Task: estimate the DFT-r2SCAN result for NaCe3GeS7 [P63] (at 300 K).
Answer: cubic forces at classical thermal displacements percent of harmonic 18, four phonon percent of heat carrying phonons scattering 4 and tunnelling percent of conductivity 11

Q: What does r2SCAN+U give for brownmillerite La2Co2O5?
A: The rms displacement along one axis at 298 K (La) is 0.098 Å, the rms displacement along one axis at 298 K (Co) is 0.089 Å and the rms displacement along one axis at 298 K (O) is 0.108 Å.

Task: estimate the r2SCAN+U and HSE06 result for CaLaCrSnO6 [Pc, monoclinic] (remark: signs depend on the cell's orientation).
Answer: piezoelectric stress coefficient (e11) 0.12 C/m², piezoelectric stress coefficient (e12) -0.14 C/m², piezoelectric stress coefficient (e13) -0.15 C/m², piezoelectric stress coefficient (e15) 0.00 C/m², piezoelectric stress coefficient (e24) 0.02 C/m² and piezoelectric stress coefficient (e26) -0.05 C/m²

Task: estimate the r2SCAN+rVV10 result for BaCaMgSb2 [Cmc2_1, orthorhombic].
Answer: rms displacement at 298 K (Ba, a) 0.108 Å, rms displacement at 298 K (Ba, b) 0.101 Å, rms displacement at 298 K (Ba, c) 0.132 Å, rms displacement at 298 K (Ca, a) 0.105 Å, rms displacement at 298 K (Ca, b) 0.121 Å and rms displacement at 298 K (Ca, c) 0.099 Å

Q: What does DFT-r2SCAN give for SnGe(PO4)2 [C2/m, monoclinic] (remark: has imaginary modes; without LO-TO splitting)?
A: The highest zone-center phonon is 1190 cm⁻¹.

Task: estimate the DFT-r2SCAN result for La2SF4 [R-3m, rhombohedral].
Answer: mean phonon frequency (La) 131 cm-1, mean phonon frequency (S) 200 cm-1 and mean phonon frequency (F) 269 cm-1

Task: estimate the r2SCAN+U and HSE06 result for FeTiF6 [P-1, triclinic].
Answer: static dielectric constant 7

Task: estimate the r2SCAN+U result for SrLaNiRuO6 [Pc, monoclinic] (600 K).
Answer: lattice thermal conductivity within one 100 nm grain (a) 1.8 W/(m K), lattice thermal conductivity within one 100 nm grain (b) 1.7 W/(m K) and lattice thermal conductivity within one 100 nm grain (c) 1.8 W/(m K)